Computed values

DFT (PBEsol) run on Al₅Ga₃As₈ (space group No. 6), neutral Al vacancy defect (site 3 of 5), 32-atom cell, from the pure elements (remark: doubtful) finished: defect formation energy = 3.80 eV
DFT (PBEsol) run on Si₂Ge (space group No. 96) finished: shear modulus (Hill average) = 55.65 GPa, Young's modulus (Hill average) = 132.5 GPa, elastic constant C11 = 187.6 GPa, elastic constant C12 = 23.87 GPa, elastic constant C13 = 34.11 GPa, elastic constant C33 = 102.7 GPa